DFT results

## fluorite-type Ga₂Pt, +2% biaxial strain in the (110) plane, other dimensions held
DFT (PBEsol) results
N(E) within ~0.2 eV of EF: 0.415 states/eV per atom
average vF: 9.784 10⁵ m/s
directionally averaged bare plasma frequency: 8.029 eV
directionally averaged resistivity–mean free path product: 8.175 10⁻¹⁶ Ω m²
mean in-plane stress (negative in compression): 5.054 GPa

## CsCl-type GaRu, +2% biaxial strain in the (110) plane
DFT (r2SCAN) results
N(E) within ~0.2 eV of EF: 0.881 states/eV per atom
average vF: 4.823 10⁵ m/s
directionally averaged bare plasma frequency: 7.472 eV
directionally averaged resistivity–mean free path product: 5.872 10⁻¹⁶ Ω m²
strain energy Es: 12.67 meV atom⁻¹
mean in-plane stress (negative in compression): 7.271 GPa

## L12 ZrAl3 in Pm-3m
PW91 results
N(E) within ~0.2 eV of EF: 0.459 states/eV per atom

## cubic AuIr in Pm3̄m, No. 221
DFT (PBEsol) results
N(E) within ~0.2 eV of EF: 1.512 states/eV per atom
average vF: 3.736 10⁵ m/s

## tetragonal HfWSi in I4mm, No. 107
rSCAN results
N(E) within ~0.2 eV of EF: 0.374 states/eV per atom
average vF: 4.433 10⁵ m/s

## Ca2Pd2Mg in Immm
DFT (PBEsol) results
N(E) within ~0.2 eV of EF: 0.417 states/eV per atom
shear modulus (VRH average): 26.50 GPa
aggregate Young's modulus Y (VRH): 69.35 GPa
VRH Poisson's ratio: 0.308
longitudinal sound velocity vl (polycrystalline): 4.478 km s⁻¹
polycrystalline transverse sound velocity: 2.357 km s⁻¹

## rutile OsO₂, +3% biaxial strain in the (001) plane
DFT (PBE) results
N(E) within ~0.2 eV of EF: 0.630 states/eV per atom

## L12 Pt3Sn in Pm-3m, -1% biaxial strain in the (001) plane
DFT (PBE) results
N(E) within ~0.2 eV of EF: 0.287 states/eV per atom
average vF: 3.215 10⁵ m/s